First-principles data

| compound | system | functional | surface-normal KE of SiF at 8.97 fs [eV] | surface-normal KE of SiF at 18.76 fs [eV] | surface-normal KE of SiF at 30.52 fs [eV] | surface-normal KE of SiF at 45.05 fs [eV] | surface-normal KE of SiF at 60.56 fs [eV] | surface-normal KE of SiF at 79.95 fs [eV] |
|---|---|---|---|---|---|---|---|---|
| Cl-terminated Si(100)-(2×1) (initially one Cl per dimer atom) with 6.8 Cl atoms per nm² replaced by F | recoil ejection of SiF from the surface, individual trajectory after a 8.553 eV surface-normal kick toward the vacuum on SiF as a whole, linked to the slab by 3 Si–Si bonds, its Si located 1.51 Å below the uppermost atom, 1.18 nm² cell at 0 K | r2SCAN molecular dynamics | 7.56 | 5.42 | 3.48 | 2.64 | 2.15 | 1.59 |